According to MACE-MPA-0 (machine-learned potential), ScBiSbInO6 (R3) has an average volume per atom of 15.2 Å3/atom. According to HSE06, CuAgCoBr4 (I-4) (-1.5% uniaxial strain along [110]) has an average volume per atom of 29.3 Å3/atom. According to LDA, ZnSc2SnN4 (I-4) has an average volume per atom of 13.5 Å3/atom. According to r2SCAN, ordered In0.4Al0.6Sb (R3m) has an average volume per atom of 31.7 Å3/atom.